Computed values

1. V2Mo5 (No. 12), (001) slab, film 13.6 angstroms in thickness: DFT-PBEsol WF 3.8 eV
2. W6Mo (I4/mmm), (100) surface, 7.9 Å film: r2SCAN+SOC WF 4.1 eV
3. Ca2Pd6Ge3 (No. 189), (10-10) slab, film 6.3 angstroms in thickness: hybrid DFT (HSE06) WF 3.4 eV
4. AuSnSb (No. 198), (001) slab, film 6.6 angstroms in thickness: TM (remark: doubtful: the cells may differ in a second way, such as a distortion that only some of them made, so their differences needn't come from the stated change) WF 4.3 eV
5. YbPb3 (No. 221), (111) slab, film 11.1 angstroms in thickness: BLYP (remark: doubtful) WF 3.3 eV
6. ZrPdAg (No. 194), (11-20) slab, film 4.7 angstroms in thickness: r2SCAN+D3(BJ)+SOC WF 4.2 eV
7. Ca5PdAu4 (No. 123), (110) slab, film 7.5 angstroms in thickness: hybrid DFT (HSE06) WF 2.9 eV
8. NbW (Amm2), (010) surface, 9.6 Å film: DFT (r2SCAN) WF 4.0 eV
9. Ag2CuInSe4 (No. 121), (100) slab, film 7.1 angstroms in thickness: DFT (r2SCAN) WF 5.6 eV
10. Pt2B, (010) thin film, thickness of about 8 Å, with substitution of the outermost Pt by Ni: DFT-PBEsol WF 4.8 eV
11. Al, (001) film, about 12 Å thick: DFT-PBEsol WF 4.3 eV
12. HfZr2Cu (No. 123), (110) slab, film 11.1 angstroms in thickness: DFT (r2SCAN) WF 3.8 eV
13. Ta6Mo6S11NSe12, 2D slab: optB86b-vdW (remark: doubtful) WF 5.9 eV
14. Zr3Zn4In2 (No. 12), (010) slab, film 8.8 angstroms in thickness: vdW-DF-C09 WF 4.1 eV
15. VMoP2 (No. 164), (10-10) slab, film 8.1 angstroms in thickness: MS1 WF 4.7 eV
16. NbPt3Al2 (No. 123), (101) slab, film 10.9 angstroms in thickness: r2SCAN+SOC WF 4.5 eV
17. MgAuIn (No. 216), (110) slab, film 11.4 angstroms in thickness: r2SCAN+SOC WF 4.1 eV
18. VNiGe (Pnma), (001) surface, 14.0 Å film: OFR2 WF 4.4 eV
19. FeCoNi3 (No. 160), (11-20) slab, film 7.4 angstroms in thickness: DFT (LDA) WF 4.2 eV
20. Sc2NiGa, (110) thin film, ~9 Å thick, indexed on the ordered crystal's axes, outermost Ni replaced by Pd: hybrid DFT (HSE06) WF 3.8 eV
21. Ca4Zn3Sn (No. 166), (10-10) slab, film 7.5 angstroms in thickness: HISS WF 3.0 eV
22. TaMoS2Se2 (No. 26), 2D slab, 1-layer slab: optB88-vdW (remark: doubtful) WF 5.9 eV
23. Pd5Au (No. 12), (100) slab, film 11.3 angstroms in thickness: MVS WF 5.2 eV
24. Mg3PtAl3Ge2 (No. 189), (10-10) slab, film 17.5 angstroms in thickness: hybrid DFT (HSE06) (remark: doubtful) WF 4.0 eV